| formula | symmetry | case | theory | formation energy E_f [eV] |
|---|---|---|---|---|
| Pd3TlH | No. 221 | neutral vacancy on the Pd sublattice, 40 atoms per supercell, pure elements as reference | r²SCAN | 0.75 |